First-principles data

| Crystal | Space group | System | Method | Remark | Result |
|---|---|---|---|---|---|
| hcp Li | - | substitutional cadmium impurity, site fraction 1/48 | BLYP | - | electronic density of states near the Fermi level (within about 0.4 eV) 0.456 states/eV per atom |
| Re2Al | I4/mmm | neutral aluminum on the rhenium site, 27-atom supercell | GGA-PBEsol | - | electronic density of states near the Fermi level (within about 0.4 eV) 0.428 states/eV per atom |
| YPt5 | P6/mmm | - | vdW-DF-cx | - | electronic density of states near the Fermi level (within about 0.4 eV) 0.668 states/eV per atom |
| Nb2InC MAX phase | P63/mmc | B substituting for C, 1 in 8 | r²SCAN | - | electronic density of states near the Fermi level (within about 0.4 eV) 0.418 states/eV per atom |
| MoSiC2 | P63mc | neutral C interstitial, 32-atom cell | r²SCAN | - | electronic density of states near the Fermi level (within about 0.4 eV) 0.430 states/eV per atom |
| Zn4ZrSb2As2 | P4/mmm | sulfur replacing arsenic (4-fold site), S doping level: 12.5% | DFT-LDA | - | electronic density of states near the Fermi level (within about 0.4 eV) 0.311 states/eV per atom |
| Ir3Rh | I4/mmm | - | DFT-LDA | - | electronic density of states near the Fermi level (within about 0.4 eV) 1.023 states/eV per atom |
| BaTaO3 | Pm-3m | neutral tantalum-site vacancy, 35-atom supercell | GGA-PBEsol | doubtful: the average over energy may be far from the value at the Fermi level itself, and can even change the other way | electronic density of states near the Fermi level (within about 0.4 eV) 0.172 states/eV per atom |
| Zr2Si3Ge | Pm | - | PW91 | - | electronic density of states near the Fermi level (within about 0.4 eV) 0.265 states/eV per atom; energy of mixing ΔE_mix (reference states: ZrGe2 and ZrSi2, both in space group Cmcm) 7.291 meV/atom |
| MoN | P3m1 | neutral N vacancy, 36-atom cell | GGA-PBEsol | - | electronic density of states near the Fermi level (within about 0.4 eV) 0.475 states/eV per atom |
| NaCdO2 | R-3m | manganese replacing cadmium, Mn doping level: 14.3% | PW91 | - | electronic density of states near the Fermi level (within about 0.4 eV) 0.526 states/eV per atom; electron spin polarization in an energy window around EF -68.40 %; total magnetic moment per cell 1.996 Bohr magnetons; maximum atom-resolved spin moment 2.034 Bohr magnetons |
| Fe2STe | - | sheet | WC | doubtful | electronic density of states near the Fermi level (within about 0.4 eV) 0.764 states/eV per atom |